Calculated properties

At the DFT-PBEsol level, Cu6P2S [P-3m1] shows a mean linear thermal expansion at 300 K in the full quasi-harmonic approximation by PBEsol of 24.3 10⁻⁶/K and a share of the other modes' expansion at 300 K that stiffening modes cancel, by PBEsol of 0.0 %.
At the PBEsol, fully quasi-harmonic level, Ti3NbCN3 [R3m] shows a mean linear thermal expansion at 300 K in the full quasi-harmonic approximation by PBEsol of 7.3 10⁻⁶/K.
At the DFT-PBEsol level, PrMgPdZn3 [Amm2] shows a mean linear thermal expansion at 300 K in the full quasi-harmonic approximation by PBEsol of 18.3 10⁻⁶/K, a share of the other modes' expansion at 300 K that stiffening modes cancel, by PBEsol of 0.0 % and a mismatch with 21 × 10⁻⁶/K of the mean linear thermal expansion at 300 K by PBEsol of 4.4 10⁻⁶/K.
According to DFT-PBEsol, PdPtBe [P4/mmm] has a mean linear thermal expansion at 300 K in the full quasi-harmonic approximation by PBEsol of 10.5 10⁻⁶/K and a share of the other modes' expansion at 300 K that stiffening modes cancel, by PBEsol of 0.0 %.
According to DFT-PBEsol, B2 TmMg [Pm-3m] has a mean linear thermal expansion at 300 K in the full quasi-harmonic approximation by PBEsol of 15.5 10⁻⁶/K, a share of the other modes' expansion at 300 K that stiffening modes cancel, by PBEsol of 0.0 % and an adiabatic warming under pressure at 300 K by PBEsol of 8.2 K/GPa.
At the DFT-PBEsol level, La3CdO [Pm-3m] shows a mean linear thermal expansion at 300 K in the full quasi-harmonic approximation by PBEsol of 11.2 10⁻⁶/K, a share of the positive part of the expansion at 300 K that modes with a negative Grüneisen parameter cancel, by PBEsol of 0.0 % and an absolute value of the change of pressure for each kelvin at fixed volume and 300 K by PBEsol of 2.16 MPa/K.
At the DFT-PBEsol level, ZB GaAs shows a mean linear thermal expansion at 300 K in the full quasi-harmonic approximation by PBEsol of 6.5 10⁻⁶/K and a share of the other modes' expansion at 300 K that stiffening modes cancel, by PBEsol of 14 %. In experiments on GaAs (F-43m), the linear thermal expansion coefficient is 5.8 10⁻⁶/K (300 K).
According to DFT-PBEsol, anti-Th3P4-type Pr4As3 has a mean linear thermal expansion at 300 K in the full quasi-harmonic approximation by PBEsol of 12.6 10⁻⁶/K and a share of the other modes' expansion at 300 K that stiffening modes cancel, by PBEsol of 0.0 %.